Simulation summary

bare W(110), Cl atom (bonded to 3 W of the surface; one of 3 alike) of reacted PCl3 (split into P (on W) and 3 × Cl (on W)), coverage 0.88 per nm² by r²SCAN on r²SCAN+rVV10 geometries (remark: other products may be lower) → ground-state Bader charge of Cl -0.62 e, final-state Bader charge of Cl, including the core-hole charge -0.11 e, Bader electrons gained by the adsorbate upon core-hole creation (overestimates the charge transfer) 0.54, initial-state Cl 2p3/2 CLS range over like atoms (max − min) 0.16 eV
bare GaAs (110) substrate, Cl atom (bonded to B; Cl-B 1.90 Å; one of 2 alike) of intact adsorbed BCl3, adsorbate coverage of 0.74 per nm² by r²SCAN on r²SCAN+rVV10 geometries → ground-state Bader charge of Cl -0.68 e, final-state Bader charge of Cl, including the core-hole charge -0.02 e, Bader electrons gained by the adsorbate upon core-hole creation (overestimates the charge transfer) 0.36
low-cristobalite SiO2 (101) facet terminated by single silanols at 4.9/nm², Cl atom (in Cl2H2NV; bonded to V; one of 2 alike) of the adsorbed product of the step O-VCl3* + NH3 → O-VCl2(NH2)* + HCl (earlier: VCl4 binds at O-H and loses Cl as HCl), adsorbate coverage of 0.61 per nm² by r²SCAN on r²SCAN+rVV10 geometries (remark: the product may have lower forms) → ground-state Bader charge of Cl -0.51 e, final-state Bader charge of Cl, including the core-hole charge 0.12 e, Bader electrons gained by the adsorbate upon core-hole creation (overestimates the charge transfer) 0.18, initial-state Cl 2p3/2 CLS range over like atoms (max − min) 0.20 eV
non-crystalline HfO2 carrying 6.7 OH per nm² of surface, Cl atom (in Cl5W; bonded to W; Cl-W 2.34 Å) of reacted WCl6 (split into Cl5W (on Hf and O) and Cl (on Hf)), adsorbate coverage of 0.84 per nm² by r²SCAN on r²SCAN+rVV10 geometries (remark: one small patch, and a learned potential made the glass; other products may be lower) → ground-state Bader charge of Cl -0.51 e
additional Cl atom in a-W2C, in one cell, at the highest saddle of the easiest endless path, with nearby atoms W 2.26, W 2.32, W 2.36, W 2.43, C 2.58 Å away by r²SCAN (remark: a learned potential made the glass) → Bader charge on Cl -0.78 e, approximate partial molar volume of chlorine (per atom) 20.3 Å^3, maximum host-atom displacement (C atom) 2.14 Å
cuprite red copper oxide, H–Cl complex (H_{i}–Cl_{O}), charge -2, atom: Cl with 5 Cu at 2.24 to 2.67 Å and 1 O at 2.82 Å, part of the defect by r²SCAN → ground-state Bader charge of Cl -0.69 e
Ir(111) with one fcc-bound O atom per four top-layer Ir atoms (2×2 periodicity), Cl atom (bonded to Ir of the surface) of reacted GaCl3 (split into Cl2Ga (on Ir) and Cl (on Ir)), adsorbate coverage of 0.98 per nm² by r²SCAN on r²SCAN+rVV10 geometries (remark: other products may be lower) → ground-state Bader charge of Cl -0.39 e, final-state Bader charge of Cl, including the core-hole charge 0.06 e, Bader electrons gained by the adsorbate upon core-hole creation (overestimates the charge transfer) 0.62
bare TiN(100), Cl atom (in Cl3Si; bonded to Si, and to Ti of the surface; one of 2 alike) of the adsorbed product of the step SiCl3* → SiCl2* + Cl* (earlier: Si2Cl6 dissociates at its bond to SiCl3; SiCl3 = trichlorosilyl), coverage 0.86 per nm² by r²SCAN on r²SCAN+rVV10 geometries (remark: the program warned about the relaxation's electronic state; the product may have lower forms) → ground-state Bader charge of Cl -0.74 e, final-state Bader charge of Cl, including the core-hole charge -0.07 e, Bader electrons gained by the adsorbate upon core-hole creation (overestimates the charge transfer) 0.53
hexagonal vanadium aluminium carbide (V2AlC) (P6_3/mmc), chlorine trapped by the carbon vacancy, Cl coordinated by 6 V by r²SCAN → Bader charge on Cl -1.12 e, Cl Bader volume 13.6 Å^3
bare In0.5Ga0.5As(110), Cl atom (bonded to As of the surface) of reacted Cl2 (split into Cl (on In) and Cl (on As)), coverage 0.69 per nm² by r²SCAN on r²SCAN+rVV10 geometries (remark: the alloy is an ordered stand-in; other products may be lower) → ground-state Bader charge of Cl -0.49 e, final-state Bader charge of Cl, including the core-hole charge 0.08 e, Bader electrons gained by the adsorbate upon core-hole creation (overestimates the charge transfer) 0.40
clean (100) surface of germanium with p(2×2) ordering of buckled dimers, Cl atom (bonded to Ge of the surface) of reacted Si2Cl6 (split into Cl5Si2 (on Ge) and Cl (on Ge)), adsorbate coverage of 0.78 per nm² by r²SCAN on r²SCAN+rVV10 geometries (remark: other products may be lower) → ground-state Bader charge of Cl -0.57 e, final-state Bader charge of Cl, including the core-hole charge 0.06 e, Bader electrons gained by the adsorbate upon core-hole creation (overestimates the charge transfer) 0.27
uncovered (100) face of copper, Cl atom (bonded to 4 Cu of the surface) of reacted HCl (split into Cl (on Cu) and H (on Cu)), adsorbate coverage of 0.99 per nm² by r²SCAN on r²SCAN+rVV10 geometries (remark: other products may be lower) → ground-state Bader charge of Cl -0.57 e, final-state Bader charge of Cl, including the core-hole charge -0.06 e, Bader electrons gained by the adsorbate upon core-hole creation (overestimates the charge transfer) 0.48
clean, distorted cubic TaN(100) surface, Cl atom (bonded to Ta of the surface; one of 3 alike) of reacted SnCl4 (split into Cl2Sn (on Ta) and 2 × Cl (on Ta)), adsorbate coverage of 0.65 per nm² by r²SCAN on r²SCAN+rVV10 geometries (remark: the thin slab distorts; the surface is metastable, as it has a lower form; other products may be lower) → ground-state Bader charge of Cl -0.66 e, final-state Bader charge of Cl, including the core-hole charge -0.01 e, Bader electrons gained by the adsorbate upon core-hole creation (overestimates the charge transfer) 0.52, initial-state Cl 2p3/2 CLS range over like atoms (max − min) 0.31 eV
additional Cl atom in a-W64B20N16, in one cell, at the highest saddle of the easiest endless path, with nearby atoms W 2.22, W 2.27, W 2.28, W 2.42, W 2.62 Å away by r²SCAN (remark: a learned potential made the glass) → Bader charge on Cl -0.81 e, approximate partial molar volume of chlorine (per atom) 18.0 Å^3, maximum host-atom displacement (W atom) 1.16 Å
pristine Si0.5Ge0.5(100) with buckled dimers in a p(2×2) arrangement, Cl atom (bonded to Si of the surface) of reacted SiH2Cl2 (split into ClH2Si (on Ge) and Cl (on Si)), adsorbate coverage of 0.82 per nm² by r²SCAN on r²SCAN+rVV10 geometries (remark: one random arrangement of the alloy; other products may be lower) → ground-state Bader charge of Cl -0.76 e, final-state Bader charge of Cl, including the core-hole charge -0.03 e, Bader electrons gained by the adsorbate upon core-hole creation (overestimates the charge transfer) 0.19
α-Al2O3(0001) after hydroxylation, with 5.1 OH/nm² in terminal and 5.1 OH/nm² in bridging positions, Cl atom (bonded to Hf; one of 2 alike) of intact adsorbed HfCl4, adsorbate coverage of 0.73 per nm² by r²SCAN on r²SCAN+rVV10 geometries (remark: a bond of the surface opens) → ground-state Bader charge of Cl -0.61 e, final-state Bader charge of Cl, including the core-hole charge 0.09 e, Bader electrons gained by the adsorbate upon core-hole creation (overestimates the charge transfer) 0.14
hexagonal titanium (Ti) (P6_3/mmc), Cl interstitial defect, most stable position, Cl coordination: 6 Ti by r²SCAN → Bader charge on Cl -1.41 e, Cl Bader volume 16.8 Å^3
AlN(10-10), with one F on each top Al and one H on each top N, Cl atom (bonded to Al of the surface; accepting an H bond from N) of reacted BCl3 (split into BCl2F (with F from the slab, with no bond to the surface) and Cl (on Al)), adsorbate coverage of 1.08 per nm² by r²SCAN on r²SCAN+rVV10 geometries (remark: other products may be lower) → ground-state Bader charge of Cl -0.79 e, final-state Bader charge of Cl, including the core-hole charge 0.02 e, Bader electrons gained by the adsorbate upon core-hole creation (overestimates the charge transfer) 0.16
hydroxylated monoclinic ZrO2 (-111) facet with 4.5 μ-OH groups per nm², Cl atom (bonded to Si, and to Zr of the surface; accepting an H bond from O) of intact adsorbed SiH2Cl2, adsorbate coverage of 0.75 per nm² by r²SCAN on r²SCAN+rVV10 geometries (remark: at best metastable, as a reacted form is lower; a bond of the surface opens) → ground-state Bader charge of Cl -0.74 e, final-state Bader charge of Cl, including the core-hole charge -0.01 e, Bader electrons gained by the adsorbate upon core-hole creation (overestimates the charge transfer) 0.21
beta-Ga2O3 (C2/m), Ca on Ga's site next to Cl on O's site, charge 0, on the Ga site with 6 O at 1.94 to 2.07 Å and the O site with 3 Ga at 1.84 to 1.94 Å, atom: Cl with 2 Ga at 2.24 to 2.39 Å, 1 Ca at 2.55 Å and 3 O at 2.74 to 2.85 Å, part of the defect by r²SCAN → ground-state Bader charge of Cl -0.66 e
fluorinated ZnO(10-10) (wurtzite) with F at 11.9 per nm², Cl atom (bonded to Si, and to Zn of the surface) of intact adsorbed SiMe3Cl, adsorbate coverage of 0.75 per nm² by r²SCAN on r²SCAN+rVV10 geometries (remark: the surface is metastable, as it has a lower form; at best metastable, as a reacted form is lower; a bond of the surface opens) → ground-state Bader charge of Cl -0.71 e, final-state Bader charge of Cl, including the core-hole charge 0.01 e, Bader electrons gained by the adsorbate upon core-hole creation (overestimates the charge transfer) 0.14